Calculations on the (001) surface of V3CrB4 (Amm2) with learned potential, on a structure that it relaxed and DFT didn't yield a H adsorption energy from a machine-learned potential (structure relaxed with the same potential) of -0.58 eV, an E_ads(OH) from MLIP relaxation of -1.49 eV and a ΔE_ads(H) − ΔE_ads(OH) (MLIP energies, MLIP-relaxed geometry) of 0.91 eV.
With learned potential, on a structure that it relaxed and DFT didn't, we obtain for a (001)-oriented Al7Zn2V3 surface (No. 123) a H adsorption energy from a machine-learned potential (structure relaxed with the same potential) of -0.34 eV.
With learned potential, on a structure that it relaxed and DFT didn't, we obtain for a (110)-oriented TiP2 surface (No. 140) a H adsorption energy from a machine-learned potential (structure relaxed with the same potential) of -0.07 eV, an E_ads(OH) from MLIP relaxation of -0.65 eV and a ΔE_ads(H) − ΔE_ads(OH) (MLIP energies, MLIP-relaxed geometry) of 0.58 eV.
Calculations on a (011)-oriented Cu4Pr3Ge4 surface (No. 71) with PET-MAD, on a structure that it relaxed and DFT didn't yield a H adsorption energy from a machine-learned potential (structure relaxed with the same potential) of -0.43 eV.
With PET-MAD, on a structure that it relaxed and DFT didn't, we obtain for a (001)-oriented Pt3ScB surface (No. 35) a H adsorption energy from a machine-learned potential (structure relaxed with the same potential) of -0.53 eV, an E_ads(CH3) from MLIP relaxation of 0.27 eV and a ΔE_ads(H) − ΔE_ads(CH3) (MLIP energies, MLIP-relaxed geometry) of -0.80 eV.
Calculations on a (10-10)-oriented Ga3NiCo surface (No. 156) with learned potential, on a structure that it relaxed and DFT didn't yield a H adsorption energy from a machine-learned potential (structure relaxed with the same potential) of -0.36 eV, an E_ads(CH3) from MLIP relaxation of 0.43 eV and a ΔE_ads(H) − ΔE_ads(CH3) (MLIP energies, MLIP-relaxed geometry) of -0.79 eV.
With PET-MAD, on a structure that it relaxed and DFT didn't, we obtain for a (010)-oriented Mo2BC surface (No. 63) a H adsorption energy from a machine-learned potential (structure relaxed with the same potential) of -0.10 eV, a C adsorption energy from a machine-learned potential (structure relaxed with the same potential) of 2.84 eV and an E_ads(CH3) from MLIP relaxation of 0.49 eV.
Calculations on the (001) surface of HfVAs (I4/mmm) with PET-MAD, on a structure that it relaxed and DFT didn't yield a H adsorption energy from a machine-learned potential (structure relaxed with the same potential) of -0.07 eV.
With learned potential, on a structure that it relaxed and DFT didn't, we obtain for a (11-20)-oriented NiAs-type BiPt surface (No. 194) a H adsorption energy from a machine-learned potential (structure relaxed with the same potential) of -0.25 eV, an O adsorption energy from a machine-learned potential (structure relaxed with the same potential) of 2.07 eV and a MLIP adsorption energy difference (H minus O) at MLIP-optimized geometries of -2.32 eV.
Calculations on a (110)-oriented B20 RuGe surface with learned potential, on a structure that it relaxed and DFT didn't yield a H adsorption energy from a machine-learned potential (structure relaxed with the same potential) of -0.55 eV, an E_ads(CH3) from MLIP relaxation of 0.13 eV and a ΔE_ads(H) − ΔE_ads(CH3) (MLIP energies, MLIP-relaxed geometry) of -0.68 eV.
With PET-MAD, on a structure that it relaxed and DFT didn't, we obtain for a (30-1)-oriented Zr3Mg2As5 surface (No. 12) a H adsorption energy from a machine-learned potential (structure relaxed with the same potential) of 0.43 eV, an E_ads(CO) from MLIP relaxation of -0.90 eV and a ΔE_ads(H) − ΔE_ads(CO) (MLIP energies, MLIP-relaxed geometry) of 1.33 eV.
Calculations on a (010)-oriented Sn6NiEr2 surface (No. 65) with learned potential, on a structure that it relaxed and DFT didn't yield a H adsorption energy from a machine-learned potential (structure relaxed with the same potential) of -0.30 eV, an E_ads(CH3) from MLIP relaxation of 0.33 eV and a ΔE_ads(H) − ΔE_ads(CH3) (MLIP energies, MLIP-relaxed geometry) of -0.63 eV.
Calculations on a (11-20)-oriented In3Ni2 surface (No. 164) with PET-MAD, on a structure that it relaxed and DFT didn't yield a H adsorption energy from a machine-learned potential (structure relaxed with the same potential) of -0.48 eV, an E_ads(CO) from MLIP relaxation of -1.64 eV and a ΔE_ads(H) − ΔE_ads(CO) (MLIP energies, MLIP-relaxed geometry) of 1.16 eV.
Calculations on the (001) surface of CaPb2 (I41/amd) with learned potential, on a structure that it relaxed and DFT didn't yield a H adsorption energy from a machine-learned potential (structure relaxed with the same potential) of 0.24 eV, a N adsorption energy from a machine-learned potential (structure relaxed with the same potential) of 0.70 eV and a MLIP adsorption energy difference (H minus N) at MLIP-optimized geometries of -0.46 eV.
With learned potential, on a structure that it relaxed and DFT didn't, we obtain for a (0001)-oriented PtPrP surface (No. 194) a H adsorption energy from a machine-learned potential (structure relaxed with the same potential) of -0.88 eV, an E_ads(CH3) from MLIP relaxation of -0.30 eV and a ΔE_ads(H) − ΔE_ads(CH3) (MLIP energies, MLIP-relaxed geometry) of -0.58 eV.
Calculations on a (013)-oriented Bi2PtNi surface (No. 51) with learned potential, on a structure that it relaxed and DFT didn't yield a H adsorption energy from a machine-learned potential (structure relaxed with the same potential) of -0.33 eV, an O adsorption energy from a machine-learned potential (structure relaxed with the same potential) of 0.55 eV and a MLIP adsorption energy difference (H minus O) at MLIP-optimized geometries of -0.88 eV.